{"formula": "Zr3SnO8", "sg": "Immm", "xc": "MACE-MPA-0 (machine-learned potential)", "mixing enthalpy with respect to P42/mnm SnO2 and P42/mnm ZrO2 [meV per atom]": 26.87}